Computed values

Task: estimate the PBEsol result for ordered Sr₀.₅Ca₀.₅Cl₂ (P4/mmm, no. 123) (superlattice, 1/1 stacking).
Answer: static dielectric constant ε_0 9.2

Task: estimate the r2SCAN result for ordered Si₀.₅Ge₀.₅ (P2₁, no. 4).
Answer: static dielectric constant ε_0 21.7

Task: estimate the PBEsol result for β-TaNO (biaxially strained by -2% in the (001) plane).
Answer: static dielectric constant ε_0 24.8

Task: estimate the r2SCAN result for YGaAl₂N₄ (Pmm2, no. 25).
Answer: static dielectric constant ε_0 10.5

Task: estimate the r2SCAN result for LaYSe4 (C2/m).
Answer: static dielectric constant ε_0 12.7

Task: estimate the PBEsol result for InB₄PSb₄ (I-4, no. 82) (remark: doubtful).
Answer: static dielectric constant ε_0 16.1

Q: What does r2SCAN give for CsRb2KS2 (P-4m2) (+3.6% uniaxial strain along [100])?
A: The static dielectric constant ε_0 is 6.4.

Q: What does r2SCAN give for BaZrO3 (I4/mcm) (+1.5% biaxial strain in the (001) plane) (remark: doubtful)?
A: The static dielectric constant ε_0 is 81.0.
As measured, unstrained BaZrO3 (Pm-3m) has a static permittivity of 43 (ceramic, at 1 MHz).

Task: estimate the PBEsol result for sodium tetrafluoroaurate (C2/m, no. 12).
Answer: static dielectric constant ε_0 4.3

Task: estimate the r2SCAN result for Ba₆BiSb₂Br₃ (C2/m, no. 12) (remark: doubtful).
Answer: static dielectric constant ε_0 14.1

Q: What does PBEsol give for Mg₂GaBiO₆ (R3, no. 146)?
A: The static dielectric constant ε_0 is 14.0.

Task: estimate the PBEsol result for yttrium orthoaluminate (P2₁/m, no. 11).
Answer: static dielectric constant ε_0 8.9
In the lab, YAlO3 (Pnma) shows a static permittivity of 16 (298 K).

Task: estimate the r2SCAN result for SrCuH₃ (Cmc2₁, no. 36) (pressure: 5 GPa).
Answer: static dielectric constant ε_0 10.7

Q: What does r2SCAN+D4 give for ordered LiMg₀.₅Zn₀.₅N (R3m, no. 160)?
A: The static dielectric constant ε_0 is 11.7.

Task: estimate the r2SCAN result for CuAlSTe (Cc, no. 9) (biaxially strained by +1% in the (001) plane).
Answer: static dielectric constant ε_0 9.5

Q: What does r2SCAN give for tin disulfide (I-42d, no. 122)?
A: The static dielectric constant ε_0 is 8.5.
Measurements on SnS2 (P-3m1) find a static permittivity of 6.2 (along c, infrared reflectivity).

Q: What does r2SCAN+D4 give for CdBiO₂Cl (P2₁/m, no. 11)?
A: The static dielectric constant ε_0 is 15.0.

Task: estimate the PBEsol result for defect chalcopyrite CdAl₂Te₄.
Answer: static dielectric constant ε_0 10.8

Task: estimate the PBEsol result for Na₂HgSiSe₄ (I-42m, no. 121) (remark: doubtful).
Answer: static dielectric constant ε_0 11.0

Q: What does r2SCAN give for SrPbSn₂O₆ (R3, no. 146) (-0.8% [0001] uniaxial strain)?
A: The static dielectric constant ε_0 is 13.7.

Task: estimate the PBEsol result for Bi₂InS₄Cl (C2/m, no. 12).
Answer: static dielectric constant ε_0 43.7

Q: What does PBEsol give for α-silicon nitride (under +2.25% shear between [0001] and [11-20])?
A: The static dielectric constant ε_0 is 8.3.
Experiment gives unstrained Si3N4 (α, P31c) a static permittivity of 7.68 (CVD, at 35 GHz, density 3.15 g/cm3).

Q: What does r2SCAN+D3(BJ)-ATM give for TiSnO4 (I-4m2)?
A: The static dielectric constant ε_0 is 47.2.

Task: estimate the r2SCAN result for Zr₂Pt₂PbSn (R3m, no. 160) (remark: doubtful).
Answer: static dielectric constant ε_0 20.9

Q: What does r2SCAN give for LiNbO3 (P4mm)?
A: The static dielectric constant ε_0 is 33.5.
In experiments on LiNbO3 (R3c), the static permittivity is 28 (single crystal, along polar axis).

Q: What does r2SCAN give for K2BeGeTe4 (I-4) (+3% biaxial strain in the (001) plane)?
A: The static dielectric constant ε_0 is 12.7.

Q: What does r2SCAN give for disilicon dinitride oxide (Cc, no. 9)?
A: The static dielectric constant ε_0 is 6.4.
As measured, Si2N2O (orthorhombic, Cmc21) has a static permittivity of 6.1 (ceramic, sintered with Li2O additive).

Q: What does N12 give for CsRbK₂OI₂ (I4mm, no. 107)?
A: The static dielectric constant ε_0 is 7.3.

Task: estimate the r2SCAN result for scheelite SrWO4 (I41/a).
Answer: static dielectric constant ε_0 8.7
In the lab, it shows a static permittivity of 8.1 (scheelite, ceramic, microwave frequency).

Q: What does r2SCAN+D3(BJ)-ATM give for K₂CdZrO₄ (I-4, no. 82) (using the K₂CdTiO₄ cell parameters)?
A: The static dielectric constant ε_0 is 7.9.

Task: estimate the r2SCAN result for Pb₂CdS₂Se (Cm, no. 8) (+3% (001) biaxial strain, out-of-plane dimension fixed).
Answer: static dielectric constant ε_0 33.2

Q: What does r2SCAN give for NaZnSeH (R-3m, no. 166) (biaxially strained by -0.75% in the (11-20) plane)?
A: The static dielectric constant ε_0 is 9.4.